Simulation summary

1. Ge(111), with one Cl on each top Ge atom, surface Ge atom (bonded to 4 Ge; 2.9 Å below the surface's top heavy atom; one of 9 alike): HSE06 ΔSCF on r2SCAN+rVV10 geometries (remark: a 3p hole stands in for the 3d one) vacuum-referenced Ge 3d5/2 core-level binding energy calibrated against one experimental peak 35.48 eV, ΔEB(Ge 3d5/2) relative to the substrate line -0.08 eV